transition-state theory on ωB97M-V//r2SCAN+rVV10 with a CCSD(T) cluster correction run on otherwise H-covered Si(001)-2×1, with its top three layers of Ge, reaction Cl* + H* → HCl(g) (recombinative desorption; both atoms leave one Ge atom) with both atoms from the first of two neighbouring top atoms that aren't dimerised (GeH-Cl and GeH-H), surface supercell of 2.36 nm² (remark: r2SCAN+rVV10 missed its lab check on barriers) finished: log10 of the rate constant in s⁻¹ at 400 °C = -1.4, log10 of the rate constant in s⁻¹ at 600 °C = 2.1, log10 of the rate constant in s⁻¹ at 800 °C = 4.3, log10 of the rate constant in s⁻¹ at 1000 °C = 5.8
r2SCAN molecular dynamics run on clean Mo(110), one impact of a neutral 25 eV Ar atom, 0° off normal, aimed 0.1 Å from the center of the most open top-layer hollow, initial line of flight 1.56 and 1.72 Å from two top Mo atoms, T_sub = 0 K, depth w.r.t. the uppermost host atom (+ below, − above) (remark: one trajectory, not a mean) finished: depth of the incident particle at 48.8 fs = -0.06 Å, depth of the incident particle at 116.5 fs = -0.93 Å, depth of the incident particle at 137.1 fs = -1.59 Å, depth of the incident particle at 156.3 fs = -2.24 Å, depth of the incident particle at 193.9 fs = -3.54 Å
r2SCAN+rVV10 run on polar o-Hf0.5Zr0.5O2 with 6.25% of the cations replaced by Ga and 1.56% of the O sites left vacant as compensation, ε = -3% (biaxial), (001) film, Hf15Zr15Ga2O63 SQS supercell, uniform P reversal, oxygen moving across the cation planes via a Pbcm structure (remark: this method missed its lab check; real films switch at far lower fields) finished: forward intrinsic coercive field (maximum-slope estimate from the switching path) = 13.4 MV/cm, intrinsic switching field from the maximum slope of the energy path, backward = 12.0 MV/cm
r2SCAN+rVV10 run on a shorted capacitor of wurtzite AlN (0001) between Ru(0001) electrodes, 10 cation planes thick, hcp Ru strained to fit the film, abrupt single-domain model, at the interface that the polarization points away from (remark: not checked against measurements) finished: N_contacts/A for N(film)–Ru(electrode) = 16.0 per nm², closest N(film)···Ru(electrode) contact = 2.16 Å, avg. contact length, film N to electrode Ru = 2.30 Å, N_contacts/A for Al(film)–Ru(electrode) = 20.0 per nm², closest Al(film)···Ru(electrode) contact = 2.76 Å, avg. contact length, film Al to electrode Ru = 2.96 Å